Relaxed structures from a DFT study of an O vacancy near the interface of amorphous La2O3 on amorphous HfO2

They can include metastable forms and reference structures, such as a clean host or a free molecule. Learned potentials proposed many of the starting structures, and made any amorphous part.

A periodic cell (Hf40La36O133, charge +2), relaxed in r2SCAN:
209
Lattice="11 0 0 0 11 0 0 0 24.8596" pbc="T T T"
La 1.982 9.201 0.095
O 8.266 2.145 0.34
La 1.244 4.724 0.27
O 4.481 6.138 0.305
Hf 9.707 7.12 0.279
O 0.62 7.33 0.836
La 7.589 10.6 0.845
La 4.441 1.999 0.998
O 0.846 10.938 0.966
O 8.95 8.601 1.345
La 7.625 4.325 1.383
O 0.214 3.164 1.538
O 5.982 8.541 1.551
O 9.401 5.779 1.806
O 2.908 8.543 2.06
O 5.891 0.568 2.251
O 3.737 3.72 2.426
La 4.099 5.942 2.851
La 0.695 0.803 3.09
O 6.467 5.725 3.13
La 7.839 7.694 3.169
La 4.597 9.717 3.22
La 0.783 7.921 3.299
O 9.449 0.079 3.403
O 8.09 3.303 3.395
La 10.486 4.337 3.683
O 3.152 0.576 3.886
O 1.558 5.854 3.862
La 7.516 1.115 4
O 0.921 9.942 4.448
O 9.712 7.707 4.487
O 6.69 9.298 4.483
O 0.807 2.673 4.621
La 3.438 2.809 4.632
O 4.338 5.023 5.031
O 3.856 8.315 5.078
La 6.756 4.373 5.203
O 5.821 2.308 5.282
O 9.069 4.775 5.581
La 9.797 9.948 5.675
La 2.622 10.387 6.055
O 8.543 0.917 6.182
La 2.659 6.427 6.306
O 0.792 7.904 6.458
La 5.811 8.43 6.581
O 2.756 2.124 6.834
La 9.939 6.498 6.75
La 0.463 2.452 7.011
O 5.13 10.463 7.1
O 0.547 10.909 7.127
O 8.422 8.559 7.253
La 6.698 1.198 7.482
O 0.81 4.913 7.483
O 4.138 5.667 7.938
O 3.22 8.619 7.944
O 6.513 3.501 7.998
La 4.085 3.391 8.396
La 0.915 8.907 8.569
O 9.412 6.38 9.061
O 5.944 8.051 9.091
O 0.5 2.354 9.332
O 7.482 0.196 9.496
La 4.46 9.956 9.465
O 4.563 1.348 9.581
La 7.7 4.823 9.619
La 8.171 8.628 9.562
La 0.492 4.971 9.95
La 3.947 6.614 9.983
O 1.68 7.102 10.043
O 2.18 10.333 10.03
La 9.664 0.907 10.223
O 10.269 9.605 10.191
O 2.821 4.057 10.325
O 9.206 3.454 10.534
La 2.102 1.444 10.762
O 5.861 4.101 11.102
La 6.151 1.773 11.357
O 3.917 8.584 11.576
O 7.808 5.964 11.739
La 1.314 8.851 11.819
O 8.362 1.2 12.158
O 0.091 1.285 12.22
O 4.397 5.892 12.348
O 7.689 9.56 12.334
O 3.871 1.656 12.37
O 0.911 4.64 12.424
O 10.791 7.106 12.352
La 3.131 3.925 12.788
Hf 6.343 5.158 12.834
La 9.636 3.228 12.894
La 8.655 7.677 13.102
O 2.059 10.727 13.216
O 7.184 3.316 13.335
Hf 4.231 7.7 13.342
O 6.038 0.761 13.618
O 2.217 7.49 13.587
O 6.222 7.193 13.677
Hf 8.064 10.969 13.657
Hf 0.724 6.165 13.826
Hf 3.886 0.371 14.01
O 9.904 9.868 14.129
Hf 0.437 0.565 14.168
O 4.421 9.436 14.423
O 5.211 4.383 14.483
O 9.598 1.499 14.56
O 1.338 2.294 14.605
O 10.584 4.557 14.724
O 7.888 5.825 14.823
O 2.381 5.036 14.877
Hf 6.29 2.467 14.962
O 10.304 7.227 15.023
O 4.191 2.006 15.067
O 7.655 8.971 15.424
O 4.453 7.059 15.488
O 7.496 0.785 15.681
Hf 6.564 7.121 15.752
O 2.71 10.875 15.892
Hf 1.125 3.712 15.97
O 8.067 3.338 16.062
Hf 4.12 4.896 16.124
Hf 9.371 5.415 16.146
Hf 9.722 8.912 16.065
O 10.992 0.017 16.212
Hf 3.959 9.089 16.41
O 5.118 0.019 16.472
Hf 9.291 1.436 16.689
O 5.449 3.029 16.871
O 2.906 3.434 16.871
O 0.391 5.667 16.889
O 8.67 7.181 17.041
Hf 6.832 10.26 17.035
Hf 3.77 1.532 17.16
O 10.684 2.911 17.159
O 5.938 5.578 17.204
O 2.23 8.366 17.169
O 5.765 8.447 17.225
O 8.832 10.421 17.424
O 3.339 6.042 17.643
Hf 1.456 10.335 17.551
O 10.859 8.905 17.741
Hf 7.103 3.669 17.866
O 1.861 1.371 18.036
O 8.762 4.873 18.056
O 7.88 1.812 18.201
Hf 1.423 6.618 18.281
O 3.495 10.295 18.259
O 1.426 4.502 19.001
Hf 4.845 6.256 18.958
O 6.26 10.319 18.984
O 10.11 1.047 19.062
O 4.622 1.684 19.128
Hf 0.586 2.622 19.15
Hf 8.887 6.516 19.182
O 8.478 8.5 19.221
Hf 9.859 10.005 19.309
O 0.936 10.316 19.565
O 6.855 6.501 19.659
O 10.858 6.941 19.658
O 4.46 4.559 19.825
O 7.04 3.432 19.869
Hf 4.476 10.783 19.929
O 2.706 6.645 20.099
O 4.781 7.949 20.068
Hf 6.69 8.621 20.148
Hf 8.444 1.851 20.316
O 9.951 3.279 20.306
O 1.722 2.593 20.837
Hf 5.259 2.834 20.764
Hf 2.434 4.672 20.805
O 8.503 10.758 20.775
O 10.352 9.106 21.223
O 3.165 9.651 21.169
O 9.076 5.842 21.283
O 5.748 9.95 21.399
O 0.656 5.191 21.514
Hf 1.23 9.944 21.473
O 4.125 1.054 21.646
O 6.713 1.665 21.609
Hf 3.603 7.642 21.827
O 7.585 7.95 21.805
Hf 10.836 7.016 21.899
O 3.736 3.503 22.009
Hf 10.114 4.022 22.263
O 6.134 4.224 22.3
O 9.095 2.18 22.407
O 1.543 8.118 22.425
Hf 7.369 5.94 22.471
Hf 8.6 9.574 22.515
O 2.986 5.842 22.607
O 1.098 0.421 22.716
O 5.386 6.677 22.666
Hf 2.484 2.007 22.794
Hf 4.997 10.698 23.104
O 9.747 8.093 23.342
Hf 7.275 2.558 23.429
O 0.653 3.115 23.367
O 8.398 4.381 23.43
Hf 4.521 4.786 23.574
O 10.602 5.73 23.665
O 4.116 8.815 23.657
O 6.711 9.45 23.818
O 9.13 10.729 23.965
O 3.384 0.583 24.129
O 6.065 0.99 24.172
O 3.088 3.392 24.359
O 7.454 6.633 24.419
La 10.502 1.448 24.606
Hf 5.707 7.741 24.619
O 5.851 3.616 24.761

A periodic cell (Hf40La36O133, charge +1, net moment 1 μB), relaxed in r2SCAN:
209
Lattice="11 0 0 0 11 0 0 0 24.8596" pbc="T T T"
La 1.962 9.154 0.098
La 1.246 4.711 0.273
O 4.451 6.152 0.312
Hf 9.678 7.105 0.318
O 8.271 2.173 0.374
O 0.59 7.319 0.886
La 7.604 10.597 0.876
O 0.723 10.835 0.877
La 4.365 1.934 1.096
O 8.893 8.566 1.375
O 0.298 3.072 1.502
La 7.554 4.345 1.48
O 5.906 8.555 1.581
O 9.398 5.705 1.777
O 2.879 8.536 2.084
O 5.989 0.571 2.279
O 3.788 3.803 2.385
La 4.07 6.009 2.86
La 0.718 0.77 2.981
O 3.218 0.821 3.174
O 6.415 5.751 3.176
La 4.55 9.768 3.229
La 7.75 7.734 3.254
O 9.44 0.085 3.393
La 0.802 7.929 3.36
O 8.118 3.435 3.547
La 10.573 4.278 3.667
O 1.598 5.843 3.81
La 7.556 1.201 4.013
O 0.928 2.578 4.536
La 3.407 2.787 4.53
O 9.678 7.72 4.501
O 1.045 9.996 4.482
O 6.598 9.281 4.553
O 3.824 8.227 5.011
O 4.311 4.939 5.067
O 5.762 2.29 5.264
La 6.587 4.417 5.321
La 9.828 10.016 5.706
O 9.926 4.339 5.859
O 8.448 0.869 6.195
La 2.606 10.474 6.224
La 2.62 6.379 6.334
O 0.699 7.69 6.497
La 5.589 8.309 6.572
O 2.792 1.927 6.736
La 9.736 6.504 6.677
La 0.446 2.613 6.92
O 5.056 10.469 7.09
O 0.524 10.868 7.19
La 6.562 1.224 7.456
O 1.608 4.573 7.617
O 9.08 8.756 7.636
O 3.084 8.728 7.845
O 6.458 3.548 7.872
O 4.319 5.839 7.898
La 3.888 3.494 8.267
La 0.665 8.852 8.565
O 9.637 5.996 8.956
O 5.877 8.173 9.082
O 0.458 2.401 9.334
La 4.343 10.009 9.424
O 7.415 0.213 9.525
O 4.511 1.404 9.514
La 7.678 4.817 9.539
La 8.044 8.889 9.696
La 0.584 4.959 9.947
La 3.989 6.64 9.987
O 1.71 7.106 10.007
O 2.068 10.35 10.016
La 9.689 0.967 10.194
O 2.875 4.05 10.352
O 10.227 9.588 10.389
O 8.973 3.294 10.539
La 2.101 1.475 10.724
O 5.858 4.127 11.104
La 6.164 1.81 11.308
O 3.912 8.607 11.571
O 7.812 5.984 11.695
La 1.305 8.86 11.796
O 8.364 1.154 12.158
O 0.09 1.347 12.208
O 3.866 1.645 12.345
O 4.407 5.911 12.345
O 10.803 7.073 12.34
O 7.633 9.531 12.328
O 0.937 4.628 12.418
La 3.16 3.921 12.786
Hf 6.357 5.173 12.811
La 9.6 3.226 12.876
La 8.682 7.666 13.084
O 2.041 10.73 13.218
O 7.182 3.32 13.322
Hf 4.234 7.716 13.336
O 6.029 0.774 13.603
O 2.226 7.489 13.585
Hf 8.032 10.948 13.645
O 6.231 7.203 13.67
Hf 0.74 6.157 13.819
Hf 3.875 0.38 13.992
Hf 0.416 0.581 14.14
O 9.884 9.876 14.114
O 4.424 9.452 14.422
O 5.222 4.393 14.475
O 9.591 1.522 14.554
O 1.351 2.28 14.617
O 10.589 4.553 14.717
O 7.904 5.835 14.805
O 2.389 5.03 14.877
Hf 6.288 2.468 14.95
O 10.318 7.235 15.014
O 4.192 2.01 15.057
O 7.654 8.977 15.421
O 4.458 7.067 15.48
O 7.493 0.785 15.673
Hf 6.569 7.125 15.741
O 2.722 10.877 15.901
Hf 1.129 3.706 15.967
O 8.066 3.345 16.055
Hf 4.127 4.897 16.121
Hf 9.378 5.418 16.14
Hf 9.722 8.916 16.054
O 10.991 0.019 16.193
Hf 3.961 9.098 16.41
O 5.126 0.029 16.485
Hf 9.29 1.44 16.674
O 5.453 3.028 16.865
O 2.911 3.434 16.871
O 0.392 5.666 16.885
O 8.675 7.184 17.03
Hf 6.835 10.264 17.039
Hf 3.771 1.532 17.164
O 10.685 2.908 17.158
O 5.939 5.58 17.197
O 2.233 8.37 17.169
O 5.77 8.452 17.218
O 8.836 10.432 17.423
Hf 1.454 10.337 17.544
O 3.343 6.042 17.637
O 10.854 8.916 17.73
Hf 7.107 3.665 17.866
O 1.857 1.371 18.038
O 8.762 4.878 18.05
O 7.894 1.817 18.2
Hf 1.424 6.609 18.287
O 3.494 10.298 18.266
O 1.425 4.509 19.001
Hf 4.843 6.255 18.961
O 6.257 10.32 18.987
O 10.118 1.045 19.094
O 4.621 1.687 19.135
Hf 0.584 2.627 19.156
Hf 8.887 6.517 19.183
O 8.475 8.502 19.217
Hf 9.858 10.005 19.314
O 6.852 6.506 19.642
O 0.937 10.296 19.56
O 10.856 6.949 19.65
O 4.461 4.559 19.831
O 7.039 3.426 19.87
Hf 4.475 10.786 19.938
O 2.712 6.643 20.096
O 4.784 7.944 20.079
Hf 6.688 8.624 20.151
Hf 8.444 1.853 20.339
O 9.948 3.289 20.306
O 1.731 2.602 20.83
Hf 5.263 2.837 20.781
Hf 2.433 4.675 20.817
O 8.493 10.752 20.777
O 10.345 9.106 21.234
O 3.164 9.649 21.17
O 9.068 5.853 21.284
O 5.748 9.954 21.407
O 0.649 5.206 21.505
Hf 1.23 9.94 21.472
O 6.714 1.675 21.634
O 4.127 1.057 21.653
Hf 3.607 7.637 21.841
O 7.572 7.944 21.806
Hf 10.823 7.022 21.919
O 3.736 3.506 22.02
Hf 10.108 4.036 22.263
O 6.127 4.229 22.309
O 9.094 2.193 22.411
O 1.54 8.116 22.432
Hf 7.36 5.939 22.492
Hf 8.585 9.567 22.523
O 2.983 5.838 22.613
O 1.085 0.441 22.678
O 5.38 6.677 22.684
Hf 2.49 2.006 22.801
Hf 4.995 10.703 23.12
O 0.659 3.131 23.349
O 8.399 4.391 23.427
O 9.731 8.094 23.369
Hf 7.26 2.567 23.479
Hf 4.52 4.767 23.61
O 10.607 5.742 23.665
O 4.109 8.812 23.657
O 6.699 9.44 23.834
O 9.081 10.76 23.942
O 3.359 0.566 24.124
O 6.051 0.988 24.2
O 3.088 3.375 24.371
O 7.431 6.629 24.441
La 10.489 1.449 24.562
Hf 5.694 7.747 24.637
O 5.856 3.622 24.775

A periodic cell (Hf40La36O133, charge +2), relaxed in r2SCAN:
209
Lattice="11 0 0 0 11 0 0 0 24.8596" pbc="T T T"
La 1.977 9.217 0.082
O 8.273 2.147 0.338
La 1.265 4.728 0.262
O 4.474 6.146 0.308
Hf 9.717 7.124 0.289
La 7.592 10.612 0.825
O 0.622 7.345 0.858
O 0.749 10.892 0.926
La 4.371 1.96 1.1
O 8.933 8.604 1.339
La 7.609 4.332 1.38
O 0.241 3.162 1.538
O 5.939 8.542 1.573
O 9.4 5.78 1.809
O 2.924 8.559 2.057
O 5.985 0.569 2.253
O 3.76 3.838 2.395
La 4.13 6.028 2.834
La 0.732 0.865 3.011
O 6.486 5.756 3.144
O 3.239 0.886 3.22
La 7.853 7.734 3.18
La 4.572 9.793 3.19
La 0.826 7.988 3.315
O 8.107 3.305 3.392
O 9.509 0.058 3.477
La 10.488 4.373 3.667
O 1.543 5.907 3.892
La 7.559 1.108 4.005
O 1.123 10.057 4.448
O 9.744 7.787 4.479
O 6.702 9.37 4.474
O 0.83 2.704 4.602
La 3.425 2.861 4.556
O 4.329 5.034 5.026
O 3.897 8.338 5.069
La 6.747 4.373 5.172
O 5.816 2.289 5.258
O 9.03 4.869 5.529
La 9.877 9.992 5.678
O 8.626 0.97 6.225
La 2.669 10.361 6.179
La 2.666 6.438 6.285
O 0.805 7.946 6.442
La 5.869 8.463 6.535
La 9.945 6.531 6.731
O 2.773 2.055 6.773
La 0.479 2.429 6.982
O 5.155 10.473 7.103
O 8.441 8.604 7.24
O 0.596 10.885 7.184
La 6.734 1.202 7.473
O 0.799 4.902 7.453
O 4.088 5.642 7.944
O 3.186 8.689 7.91
O 6.504 3.491 8.011
La 4.079 3.36 8.356
La 0.881 8.86 8.608
O 9.412 6.408 9.042
O 5.941 8.04 9.066
O 0.53 2.357 9.308
O 7.481 0.205 9.498
La 4.468 9.931 9.475
O 4.541 1.33 9.581
La 7.714 4.83 9.618
La 8.163 8.64 9.555
La 0.511 4.933 9.926
La 3.96 6.559 10.006
O 1.704 7.074 10.037
O 2.179 10.303 10.044
La 9.676 0.915 10.215
O 10.252 9.614 10.2
O 2.835 4.036 10.318
O 9.244 3.472 10.518
La 2.119 1.427 10.751
O 5.879 4.104 11.099
La 6.148 1.773 11.35
O 3.93 8.557 11.574
O 7.815 5.963 11.738
La 1.335 8.847 11.838
O 8.367 1.205 12.145
O 0.099 1.29 12.213
O 7.689 9.561 12.329
O 3.874 1.645 12.369
O 0.917 4.642 12.421
O 4.398 5.871 12.363
O 10.803 7.115 12.358
La 3.124 3.904 12.807
Hf 6.353 5.151 12.839
La 9.646 3.231 12.891
La 8.661 7.679 13.098
O 2.063 10.725 13.218
O 7.192 3.311 13.335
Hf 4.241 7.687 13.35
O 6.043 0.761 13.614
O 2.225 7.486 13.597
Hf 8.07 10.975 13.648
O 6.23 7.188 13.677
Hf 0.728 6.163 13.829
Hf 3.894 0.366 14.016
O 9.905 9.87 14.126
Hf 0.441 0.57 14.167
O 4.422 9.428 14.422
O 5.22 4.377 14.488
O 9.602 1.502 14.554
O 1.343 2.3 14.6
O 10.589 4.554 14.723
O 7.893 5.82 14.82
O 2.386 5.032 14.879
Hf 6.294 2.465 14.963
O 10.306 7.226 15.024
O 4.193 2.007 15.064
O 7.656 8.968 15.423
O 4.461 7.052 15.489
O 7.502 0.783 15.676
Hf 6.573 7.117 15.756
O 2.712 10.871 15.889
Hf 1.128 3.712 15.977
O 8.07 3.337 16.063
Hf 4.127 4.892 16.129
Hf 9.373 5.411 16.148
Hf 9.722 8.911 16.061
O 10.994 0.021 16.208
Hf 3.96 9.085 16.412
O 5.12 0.018 16.462
Hf 9.292 1.436 16.689
O 5.453 3.023 16.873
O 2.911 3.43 16.873
O 0.395 5.662 16.887
O 8.666 7.176 17.038
Hf 6.833 10.26 17.033
Hf 3.773 1.529 17.164
O 10.685 2.91 17.159
O 5.94 5.573 17.206
O 2.233 8.364 17.174
O 5.768 8.446 17.224
O 8.833 10.421 17.421
Hf 1.457 10.334 17.549
O 3.342 6.037 17.644
O 10.858 8.907 17.735
Hf 7.106 3.666 17.87
O 1.862 1.369 18.034
O 8.764 4.871 18.058
O 7.882 1.81 18.201
Hf 1.425 6.608 18.289
O 3.499 10.297 18.256
O 1.427 4.502 19.004
Hf 4.843 6.25 18.965
O 6.255 10.317 18.981
O 10.112 1.047 19.063
O 4.62 1.682 19.133
Hf 0.589 2.62 19.155
Hf 8.884 6.514 19.185
O 8.476 8.499 19.22
Hf 9.858 10.004 19.305
O 6.852 6.5 19.649
O 0.936 10.312 19.561
O 10.856 6.94 19.656
O 4.457 4.554 19.833
O 7.039 3.428 19.871
Hf 4.475 10.78 19.934
O 2.707 6.638 20.104
O 4.78 7.941 20.077
Hf 6.685 8.619 20.145
Hf 8.444 1.852 20.323
O 9.954 3.28 20.306
O 1.73 2.592 20.837
Hf 5.258 2.832 20.771
Hf 2.434 4.667 20.818
O 8.501 10.757 20.768
O 10.35 9.104 21.22
O 3.164 9.645 21.167
O 9.072 5.841 21.288
O 5.749 9.951 21.4
O 0.651 5.197 21.512
Hf 1.231 9.942 21.469
O 6.709 1.662 21.616
O 4.122 1.051 21.653
Hf 3.603 7.633 21.839
O 7.574 7.942 21.802
Hf 10.833 7.019 21.903
O 3.739 3.5 22.022
Hf 10.108 4.031 22.262
O 6.135 4.22 22.306
O 9.088 2.192 22.403
O 1.54 8.118 22.431
Hf 7.365 5.938 22.486
Hf 8.595 9.568 22.502
O 2.982 5.834 22.62
O 1.093 0.424 22.703
O 5.383 6.67 22.678
Hf 2.491 2.001 22.804
Hf 4.993 10.701 23.111
O 9.74 8.094 23.346
Hf 7.256 2.557 23.444
O 0.659 3.126 23.356
O 8.398 4.384 23.442
Hf 4.526 4.766 23.598
O 10.607 5.739 23.671
O 4.114 8.81 23.654
O 6.702 9.445 23.82
O 9.112 10.748 23.927
O 3.365 0.561 24.138
O 6.048 0.991 24.183
O 3.09 3.371 24.374
O 7.446 6.635 24.431
La 10.488 1.454 24.566
Hf 5.703 7.745 24.625
O 5.855 3.617 24.771

A periodic cell (Hf40La36O133, charge -1, net moment 1 μB), relaxed in r2SCAN:
209
Lattice="11 0 0 0 11 0 0 0 24.8596" pbc="T T T"
La 2.122 9.239 0.148
O 8.26 2.185 0.325
O 4.42 6.196 0.265
Hf 9.655 7.177 0.253
La 1.179 4.78 0.435
O 0.568 7.472 0.722
La 7.529 10.634 0.882
O 0.831 10.895 0.929
La 4.416 1.92 1.02
La 7.579 4.338 1.397
O 8.953 8.623 1.402
O 0.21 3.024 1.498
O 6.021 8.508 1.569
O 9.435 5.735 1.682
O 2.903 8.351 2.137
O 6.026 0.713 2.362
O 3.89 3.624 2.447
La 3.973 5.969 2.754
O 1.462 5.611 2.936
O 6.375 5.735 2.987
La 0.76 0.699 3.074
La 0.693 7.824 3.136
La 7.771 7.693 3.209
La 4.603 9.71 3.174
O 9.475 0.228 3.502
O 8.058 3.433 3.498
La 10.529 4.19 3.601
O 3.202 0.548 3.792
La 7.529 1.192 4.163
O 9.726 7.565 4.435
O 0.944 9.787 4.389
O 0.971 2.586 4.496
O 6.834 9.458 4.454
La 3.434 2.753 4.615
O 4.168 5.052 4.973
O 4.033 8.227 5.022
La 6.522 4.565 5.067
O 5.813 2.46 5.61
La 9.791 9.894 5.651
O 9.993 4.264 5.828
La 2.672 10.386 6.077
O 8.546 0.837 6.328
La 2.821 6.502 6.511
La 6.01 8.418 6.518
O 0.698 7.522 6.583
O 2.684 1.794 6.699
La 9.661 6.394 6.658
La 0.343 2.486 6.863
O 5.116 10.441 7.075
O 0.534 10.676 7.051
O 8.46 8.593 7.289
La 6.651 1.172 7.598
O 1.574 4.442 7.671
O 3.134 8.556 7.817
O 4.306 5.509 8.02
La 3.571 3.325 8.304
La 0.785 8.814 8.546
O 9.671 6.26 9.012
O 5.882 7.969 9.095
O 0.422 2.119 9.223
O 7.55 2.491 9.328
La 4.486 9.931 9.385
O 4.492 1.362 9.467
O 7.086 10.74 9.532
La 8.089 8.671 9.638
La 7.878 4.763 9.684
La 0.587 4.985 10.005
La 4.149 6.548 10.032
O 2.188 10.227 9.991
La 9.491 1.063 10.09
O 1.832 7.072 10.08
O 10.183 9.718 10.123
O 2.745 3.817 10.455
O 9.634 3.757 10.733
La 1.997 1.333 10.757
O 5.856 4.21 11.107
La 6.09 1.833 11.199
O 3.985 8.576 11.593
O 7.781 6.077 11.708
La 1.405 8.81 11.762
O 8.325 1.264 12.098
O 0.063 1.296 12.238
O 3.825 1.605 12.336
O 4.379 5.894 12.417
O 10.828 7.144 12.378
O 7.699 9.579 12.372
O 0.992 4.717 12.501
La 3.133 3.865 12.832
Hf 6.36 5.196 12.827
La 9.716 3.268 12.943
La 8.688 7.717 13.12
O 2.051 10.72 13.214
O 7.218 3.379 13.336
Hf 4.253 7.719 13.363
Hf 8.046 0.049 13.609
O 6.039 0.812 13.61
O 2.243 7.558 13.643
O 6.242 7.229 13.699
Hf 0.767 6.219 13.869
Hf 3.9 0.392 13.986
Hf 0.426 0.558 14.139
O 9.896 9.904 14.14
O 4.442 9.466 14.436
O 5.238 4.415 14.496
O 9.579 1.498 14.564
O 1.297 2.322 14.613
O 10.609 4.612 14.754
O 7.912 5.87 14.836
Hf 6.295 2.511 14.929
O 2.398 5.069 14.916
O 4.175 2.045 15.032
O 10.314 7.28 15.05
O 4.471 7.091 15.51
O 7.652 8.999 15.455
O 7.484 0.825 15.682
Hf 6.58 7.156 15.767
O 2.707 10.901 15.889
Hf 1.132 3.74 15.988
O 8.08 3.375 16.058
Hf 4.133 4.92 16.13
Hf 9.72 8.967 16.067
O 10.987 0.043 16.214
Hf 9.381 5.456 16.166
Hf 3.962 9.129 16.413
O 5.115 0.054 16.463
Hf 9.286 1.467 16.675
O 5.455 3.049 16.851
O 2.92 3.456 16.877
O 0.395 5.707 16.893
Hf 6.831 10.305 17.034
O 8.666 7.212 17.056
Hf 3.769 1.556 17.154
O 10.67 2.949 17.157
O 5.94 5.602 17.212
O 2.234 8.404 17.179
O 5.764 8.487 17.243
O 8.829 10.465 17.429
O 3.334 6.07 17.631
Hf 1.453 10.374 17.554
O 10.858 8.942 17.744
Hf 7.101 3.695 17.857
O 1.847 1.411 18.025
O 8.757 4.906 18.068
O 7.882 1.845 18.196
Hf 1.417 6.669 18.284
O 3.491 10.351 18.256
O 1.413 4.54 18.98
Hf 4.829 6.292 18.954
O 6.254 10.377 18.98
O 10.11 1.083 19.074
O 4.619 1.732 19.107
Hf 0.568 2.667 19.152
Hf 8.873 6.554 19.194
O 8.467 8.543 19.219
Hf 9.854 10.043 19.321
O 6.834 6.547 19.638
O 10.846 6.984 19.649
O 0.932 10.344 19.565
O 4.445 4.596 19.821
O 7.03 3.471 19.855
Hf 4.47 10.837 19.944
O 2.691 6.683 20.06
O 4.762 7.994 20.052
Hf 6.668 8.667 20.13
Hf 8.438 1.897 20.324
O 9.946 3.323 20.307
O 1.716 2.648 20.816
Hf 5.246 2.872 20.771
Hf 2.421 4.717 20.796
O 8.488 10.802 20.768
O 10.336 9.154 21.225
O 3.15 9.705 21.153
O 9.053 5.887 21.27
O 5.743 9.997 21.402
O 0.635 5.23 21.486
Hf 1.216 9.985 21.483
O 4.139 1.111 21.612
O 6.715 1.712 21.597
Hf 3.597 7.677 21.815
O 7.545 7.986 21.778
Hf 10.822 7.055 21.911
O 3.716 3.542 22.009
Hf 10.113 4.067 22.285
O 6.113 4.258 22.284
O 9.085 2.223 22.398
O 1.529 8.153 22.411
Hf 7.342 5.979 22.466
Hf 8.542 9.617 22.515
O 2.982 5.88 22.552
O 1.034 0.501 22.656
O 5.374 6.706 22.652
Hf 2.433 2.093 22.799
Hf 4.959 10.731 23.128
O 9.658 8.104 23.298
Hf 7.261 2.599 23.433
O 0.623 3.154 23.369
O 8.381 4.429 23.42
Hf 4.486 4.801 23.592
O 10.599 5.779 23.645
O 4.097 8.81 23.567
O 6.697 9.469 23.807
O 3.307 0.667 24.009
O 9.079 10.744 23.978
O 6.056 1.03 24.155
O 3.051 3.467 24.386
O 7.417 6.677 24.409
La 10.499 1.44 24.594
Hf 5.683 7.794 24.612
O 5.837 3.644 24.737
